crystal & symmetry & system & functional & remark & result & experimental value \\
\hline
Ca$_{2}$O$_{3}$H$_{2}$ & P-3m1, No. 164 & - & r2SCAN & - & magnetic moment per atom 0.0 Bohr magnetons per atom & - \\
GaN: GaN with 2 Mg, 1 O and 2 H added, and 2 Ga and 1 N removed, in charge state −1, structure f22447 & - & - & our DFT code (PBEsol) & - & energy difference ΔE with respect to the starting configuration -1.65 eV & - \\
PdLa$_{2}$O$_{2}$Se$_{2}$ & Immm, No. 71 & (001) slab & learned potential, on a structure that it relaxed and DFT didn't & - & CO adsorption energy from a machine learning potential (structure relaxed with that potential, not DFT) -0.34 eV & - \\
Pb$_{3}$Te$_{4}$ & R-3m, No. 166 & - & r2SCAN & - & calculated density 7.76 g/cm³; crystal binding energy relative to isolated atoms 2.80 eV/atom; electronic density of states at the Fermi level N(E$_{F}$) 0.854 per eV per atom & - \\
Hf2Sb2N & P-3m1 & - & r2SCAN & - & E$_{form}$ -0.9 eV/atom & - \\
IrLa$_{2}$Ge$_{2}$ & Cmcm, No. 63 & - & r2SCAN+rVV10 & - & magnetic moment per atom 0.0 Bohr magnetons per atom & - \\
YLuO$_{2}$Cl$_{2}$ & P4mm, No. 99 & - & r2SCAN+rVV10 & - & calculated density 6.25 g/cm³; E$_{compound}$ − E$_{competing}$ phases 27 meV/atom; crystal binding energy relative to isolated atoms 6.33 eV/atom & - \\
Th$_{2}$CeO$_{6}$ & Immm, No. 71 & - & r2SCAN+rVV10 & - & calculated density 9.14 g/cm³; E$_{compound}$ − E$_{competing}$ phases 7 meV/atom; crystal binding energy relative to isolated atoms 7.88 eV/atom & - \\
GaSb–AlSb alloy (12% AlSb) doped with Zn to 10^18.5 cm⁻³ and grown at 700 °C at anion share 1 & - & - & VASP (PBEsol with hybrid band edges) & in holes, at the solubility limit & doping limit in cm⁻³ (log10) 20.44 & - \\
alpha-GaLiO$_{2}$ & - & - & PBE0 & - & E$_{g}$^PBE0 6.73 eV & GaLiO2 (Pna21): band gap 5.2 eV \\
NbCu$_{3}$Te$_{2}$S$_{2}$ & Cmm2, No. 35 & - & r2SCAN & - & volume per atom 23 Å³ per atom & - \\
SnS–SnSe alloy (10% SnSe) doped with Li to 10^18.55 cm⁻³ and grown at 400 °C at anion share 1 & - & - & our DFT code (r2SCAN) & an upper limit & compensating charge density (log10 of the value in cm⁻³) 12 & - \\